Calculated properties

With WC+SOC, we obtain for PbF2 (Fm-3m) (-2.4% biaxial strain in the (001) plane) a hole mass (harmonic mean over directions) of 3.976 m_e. Calculations on Si<sub>5</sub>CGe<sub>4</sub> (Imm2) (+1.5% biaxial strain in the (001) plane, other dimensions held) with GFN1-xTB (tight binding) yield an energy relative to the unstrained cell of 5.346 meV/atom and a mean in-plane stress, positive in tension of 2.705 GPa.